According to HSE06, LiSrBO3 (C2/m) has a computed least direct gap of 5.85 eV, a density of 3.86 g/cm³ and an energy above competing phases of 54 meV/atom.
At the GGA-PBE level, AgO (I41/amd) shows a computed least direct gap of 0.13 eV.
At the HSE06 level, TlFeSe2 (C2/m) shows a computed least direct gap of 1.92 eV.
According to HSE06, CaO2 (Pnma) has a computed least direct gap of 5.13 eV.